DFT results

Rb2Pb4O7 in P-1 / r²SCAN shifted to the HSE06 gap / refractive index at 589 nm in a direction 11° from the b axis 2.23 / a-axis refractive index at 589 nm 2.33 / refractive index (589 nm, 25° from c) 2.36
W2Ni3Ir4 in C2/m / r²SCAN / bare plasma frequency ω_pl 3.70 eV / RMS Fermi velocity 2.72 ×10⁵ m/s / ρ_0 × λ 11.1 ×10⁻¹⁶ Ω m² / smallest principal plasma frequency 3.48 eV / maximum plasma energy ħω_p 3.95 eV / ρ_0λ along the best axis 10.2 ×10⁻¹⁶ Ω m²
K3La3US8 in R-3m / r²SCAN+rVV10 / N_v at room temperature 9.9e+19 per cm³ / VB1–VB2 splitting in the spin channel of the VBM 0.31 eV / magnitude of the VBM offset between spin channels 1.77 eV
SrPd4Al8 in I4/mmm / r²SCAN / ε″ (interband, 0.5 eV) 62 / ε″ (interband, 0.75 eV) 39 / ε″ (interband, 1 eV) 34 / ε″ (interband, 1.25 eV) 37 / ε″ (interband, 1.5 eV) 27 / ε″ (interband, 2 eV) 16
Ir6Zn5Si in Immm, Mössbauer hyperfine parameters of 193Ir / r²SCAN / average isomer shift relative to Ir metal -1.09 mm/s
LaIrSnH2 in P63/mmc / r²SCAN / magnetisation μ_0M 0.042 T / degree of spin polarisation at the Fermi energy 8 %
Rb2Cu2PaTe4 in C2/m / r²SCAN+rVV10 / magnetization M 0.0 Bohr magnetons per atom
CuCm2O4 in I4/mmm / r²SCAN+U / volume per atom 13 A^3/atom